Calculated properties

[r2SCAN] monoclinic barium technetium hydride Ba2TcH7 [Cm], +6.75% [001]/[010] shear strain: elastic strain energy = 1.800 meV atom⁻¹, τ_shear = 0.590 GPa
[r²SCAN+D3(BJ)-ATM+SOC] rhombohedral La-Pd-Cu-Zn compound LaPdCuZn [R3m], -3.6% equibiaxial strain in (11-20) (remark: doubtful): elastic strain energy = 21.59 meV atom⁻¹
[PET-OMAD-S (machine-learned potential)] rock-salt sodium bromide [Fm-3m], +3.38% [110]/[001] shear strain: elastic strain energy = 0.876 meV atom⁻¹, τ_shear = 0.318 GPa
[PBEsol+SOC] tetragonal ordered MgSe0.2Te0.8 [I-4m2], -2% equibiaxial strain in (001): elastic strain energy = 2.818 meV atom⁻¹, direction-averaged in-plane stress σip (positive for tension) = -0.726 GPa
[CHGNet 0.3.0 (machine-learned potential)] monoclinic Sr6AsN [C2/m], uniaxial [100] strain of -2%: elastic strain energy = 0.814 meV atom⁻¹, uniaxial tensile stress (negative in compression) = -0.327 GPa
[SevenNet-0 (machine-learned potential)] cubic cadmium selenide [F-43m], (111)-plane biaxial strain: +3%, cell clamped out of plane: elastic strain energy = 15.78 meV atom⁻¹, direction-averaged in-plane stress σip (positive for tension) = 2.619 GPa
[PET-OMAD-S+D3(BJ) (machine-learned potential)] Mg2Hg3Se3Te2 [R3m], -3% biaxial strain in the (0001) plane: elastic strain energy = 12.12 meV atom⁻¹, direction-averaged in-plane stress σip (positive for tension) = -2.180 GPa
[PBEsol] tetragonal sodium cadmium tin sulfide Na2CdSnS4 [I-4], +2.25% [110]/[001] shear strain: elastic strain energy = 0.632 meV atom⁻¹, τ_shear = 0.342 GPa
[r2SCAN] tetragonal strontium calcium gallium nitride Sr2CaGaN3 [P4/mmm], +3.6% [110]/[001] shear strain: elastic strain energy = 2.430 meV atom⁻¹, τ_shear = 1.177 GPa
[WC] trigonal B2NP [P3m1], +3% equibiaxial strain in (11-20): elastic strain energy = 26.75 meV atom⁻¹, direction-averaged in-plane stress σip (positive for tension) = 15.01 GPa
[r²SCAN+D3(BJ)] HfSn2Se6 [R-3], +1.2% uniaxial strain along [11-20]: elastic strain energy = 1.055 meV atom⁻¹, uniaxial tensile stress (negative in compression) = 1.069 GPa
[PET-OMat-S (machine-learned potential)] B4 zinc oxide, uniaxial [11-20] strain of +1%: elastic strain energy = 0.483 meV atom⁻¹, uniaxial tensile stress (negative in compression) = 1.202 GPa
[r2SCAN] brownmillerite Sr2In2O5 [Ima2], +1.6% uniaxial strain along [100]: elastic strain energy = 1.306 meV atom⁻¹, uniaxial tensile stress (negative in compression) = 1.678 GPa
[PET-OMat-S (machine-learned potential)] D022 NbNi3, uniaxial [110] strain of +1%, laterally clamped: elastic strain energy = 1.273 meV atom⁻¹, uniaxial tensile stress (negative in compression) = 3.256 GPa
[PBEsol] TlSbF6 [R-3m], +4.5% shear strain between [1-100] and [11-20]: elastic strain energy = 0.660 meV atom⁻¹, τ_shear = 0.285 GPa
[r2SCAN] α-tin monosulfide [Pnma], uniaxial [001] strain of -2%: elastic strain energy = 0.503 meV atom⁻¹, uniaxial tensile stress (negative in compression) = -0.327 GPa